DFT results

amorphous SiO2 with 4.1 OH per nm², reaction O-H* + HfCl4 → O-HfCl3* + HCl, 1.45 nm² cell
functional: r2SCAN+rVV10
remark: one patch of a glass that a learned potential made; the slab has a lower form
Bader charge on the reacting O atom in the transition state: -1.49 e
Bader charge on the reacting H atom in the transition state: 0.47 e
Bader charge on the reacting Hf atom in the transition state: 2.55 e
Bader charge on the reacting Cl atom in the transition state: -0.52 e